Compound & System & Method & Remark & Computed mean position of the majority-spin Tc d level in the band gap with respect to the valence band top [eV] & Computed bottom edge of the Tc d level (majority spin) in the gap relative to the VBM [eV] & Computed top of the majority-spin Tc d level in the gap above the valence band edge [eV] & Electron filling of the spin-majority Tc d-derived gap level [%] & Tc character of the majority spin in-gap Tc d level [%] \\
\hline
2H-MoS$_2$ (P63/mmc) substitutionally doped with technetium to 7.7×10²⁰ cm⁻³ (4.17% of the molybdenum sites) & 3D bulk layered phase, charge-neutral ordered dopants, undoped r2SCAN+rVV10 cell, mm2 dopant site, no spin-orbit & r2SCAN on r2SCAN+rVV10 geometries & not checked against measurements; another form is close in energy, and other methods may prefer it & 0.66 & 0.48 & 0.73 & 99 & 30 \\